First-principles data

At the r2SCAN meta-GGA level, a complex of an Y atom occupying a Hf lattice site and the O vacancy in ordered Hf0.5Zr0.5O2 (Pc) (polar orthorhombic phase, Hf and Zr in alternate (001) planes, charge +1, on the O site with 2 Hf at 2.04 to 2.13 Å and 1 Zr at 2.17 Å) (remark: such values missed their lab check) shows an O 1s XPS binding energy shift from the pristine host (initial-state approximation, one atom 2.2 Å away from the defect center) of 0.12 eV, an O 1s XPS binding energy shift from the pristine host (initial-state approximation, one atom 2.4 Å away from the defect center) of 0.05 eV, an initial-state O 1s BE shift vs. pristine bulk (one atom at 2.5 Å from the defect center, lower-valued of 2 distinct environments there) of -0.10 eV, an initial-state O 1s core-level shift (CLS, binding-energy scale) from pristine bulk for one atom in the shell 2.5 Å from the defect center, higher in value of the shell's 2 site classes of 0.51 eV, an O 1s XPS binding energy shift from the pristine host (initial-state approximation, one atom 2.7 Å away from the defect center) of -0.09 eV and an O 1s XPS binding energy shift from the pristine host (initial-state approximation, one atom 2.9 Å away from the defect center) of -0.15 eV. At the r2SCAN meta-GGA level, the O vacancy in alpha-alumina (R-3c) (charge -2) (remark: such values missed their lab check) shows an initial-state O 1s BE shift vs. pristine bulk (one atom at 2.6 Å from the defect center, lower-valued of 2 distinct environments there) of -0.90 eV, an initial-state O 1s core-level shift (CLS, binding-energy scale) from pristine bulk for one atom in the shell 2.6 Å from the defect center, higher in value of the shell's 2 site classes of -0.70 eV, an initial-state O 1s core-level binding energy shift relative to the defect-free crystal for an atom 2.7 Å from the defect center (4th highest value among 4 inequivalent site types at that distance) of -1.37 eV, an initial-state O 1s core-level binding energy shift relative to pristine bulk for an atom 2.7 Å from the defect center (3rd highest value among 4 inequivalent site types at that distance) of -0.93 eV, an oxygen 1s initial-state chemical shift in binding energy, referenced to the perfect lattice, for the atom with the 2nd highest value among 4 distinct kinds lying 2.7 Å from the centre of the defect of -0.83 eV and an initial-state O 1s core-level binding-energy shift relative to the perfect crystal (single atom 2.7 Å from the defect center, highest value among 4 inequivalent sites at that distance) of -0.60 eV. At the r2SCAN meta-GGA level, Sn on Ga's site next to interstitial O in InGaZnO4 (P2/m) (Ga and Zn ordered in rows, charge -1) (remark: such values missed their lab check) shows a mean initial-state O 1s binding energy shift of 2 atoms at 3.1 Å from the defect centre, relative to the pristine crystal of -0.54 eV, an O 1s XPS binding energy shift from the pristine host (initial-state approximation, one atom 3.3 Å away from the defect center) of -1.05 eV, an O 1s XPS binding energy shift from the pristine host (initial-state approximation, one atom 4.4 Å away from the defect center) of -0.84 eV and an O 1s XPS binding energy shift from the pristine host (initial-state approximation, one atom 5.5 Å away from the defect center) of -0.87 eV. According to r2SCAN meta-GGA, Ti in an interstitial position in m-hafnium oxide (charge +4) (remark: such values missed their lab check) has an O 1s XPS binding energy shift from the pristine host (initial-state approximation, one atom 4.4 Å away from the defect center) of 1.23 eV.